{"compound": "BaCO₃ (barium carbonate)", "space_group": "P6₃/mmc, no. 194", "method": "LDA", "energy relative to the Pnma phase [meV per atom]": 80.40}